When substitutional Cu on Si sites at the (112)[1-10] symmetric tilt grain boundary of C11b-WSi2 (substituting for Si 1.1 Å from the boundary plane, one solute atom per 0.82 nm²) is calculated with r²SCAN (remark: not checked against measurements), the energy change on moving the solute from a substitutional site in bulk WSi2 to the segregation site is -0.51 eV.